DFT results

1. rocksaline MgMoN2, substitutional Ir impurity at the Mo site, sublattice concentration 1/8: GGA-PBEsol calculated gap between the highest occupied and lowest unoccupied levels 0.000 eV
2. Ga3AlAs4 (P3m1, No. 156), (11-20) face, 6.0 Å thin film: PBE0@PBE calculated energy band gap 2.22 eV; vs experiment: Ga0.75Al0.25As (alloy, F-43m): band gap 1.81 eV (film, 300 K, direct, reflectivity)
3. BaPt2GeBi (P2_1/m, No. 11): r²SCAN cell volume per atom 23.5 A^3/atom
4. Ca6Mg5Al (C2/m, No. 12), neutral vacancy on the Mg sublattice (site 3 of 3), relative to the pure elements, supercell of 24 atoms: GGA-PBEsol formation energy 0.66 eV
5. CaMnRhP2 (I-4m2, No. 119), neutral Mn on the P site, 25 atoms/cell: HSE06 density of states within about 0.4 eV of the Fermi energy 0.279 states/eV per atom, spin polarisation near the Fermi level 17.61 %, total spin moment per cell 24.02 μ_B, largest atomic spin magnetic moment 3.869 μ_B
6. Sr2Ti2O5 (P4/mmm, No. 123), neutral native Sr interstitial, relative to the pure elements, supercell of 36 atoms: GGA-PBEsol formation energy 7.45 eV
7. KCeSe4 (P4/nbm, No. 125), (100) face, 12.5 Å thin film: HSE06 (remark: doubtful) CBM depth below vacuum 3.24 eV
8. Sc2Al3N5 (Imm2, No. 44), substitutional S impurity at the N site (next to 4 Al), sublattice concentration 1/25: vdW-DF-cx (remark: doubtful: it includes the strain energy of another functional's geometry) ΔE_sub 1.80 eV